First-principles data

* NaLiH4O2BrI [Pm]: DFT-r2SCAN crystal density 2.861 g/cm3, mean nearest-neighbour distance 1.528 angstrom, lattice parameter a 5.461 angstrom, b lattice parameter 4.342 angstrom, c-axis lattice parameter 6.676 angstrom, conventional unit cell angle β 90.26 degrees
* InPS [P21/m, No. 11]: DFT-PBEsol calculated band gap 0.00 eV
* Sr2Cu intermetallic [I4/mcm, No. 140]: PET-MAD-S 1.6 (machine-learned potential) lowest zone-center optical phonon frequency (negative if imaginary) -34.91 1/cm
* Pd2AgSn intermetallic [Fm-3m, No. 225]: SevenNet-0 (machine-learned potential) lowest zone-center optical phonon frequency (negative if imaginary) 78.31 1/cm
* rubidium cadmium indium bromide (RbCdInBr6) [P312, No. 149]: DFT-r2SCAN volume per atom 37.0 Å³/atom
* ordered HgBr1.5I0.5 [Cm, No. 8], at 0.5 GPa: r2SCAN+D3(BJ) calculated Eg^dir 2.065 eV
* Mo2Co intermetallic [I4/mcm, No. 140]: DFT-PBEsol ΔEf 0.00 eV per atom
* Mn3Cu intermetallic [Pm-3m, No. 221]: DFT-PBEsol density of states within about 0.2 eV of the Fermi energy 1.492 states/eV per atom, mean carrier speed at the Fermi energy 2.365 10⁵ m/s, spin polarisation near the Fermi level 34.80 %, maximum local spin moment 0.447 μB